monoclinic BiCu$_{24}$As$_{7}$SeS$_{31}$ [Cm]
functional: r2SCANh
net magnetization: 0.0 μB per atom

hexagonal RbNbS$_{2}$ [P6$_{3}$/mmc]
functional: r²SCAN
net magnetization: 0.0 μB per atom